DFT results

compound  symmetry  case  functional  remark  ΔE_B(Si 2p) relative to the perfect-crystal Si site average [eV]
4H-SiC  P6_3mc, No. 186  S–Si complex (SC–SiC), 4H polytype, charge 0, on the C site with 4 Si at 1.88 to 1.90 Å and the C site with 4 Si at 1.89 Å, atom: Si with 4 Si at 2.14 to 2.16 Å, part of the defect  PBEsol ΔSCF on r²SCAN geometries  such values missed their lab check; the frozen core may make Si's shifts 10 to 20% too large  -2.54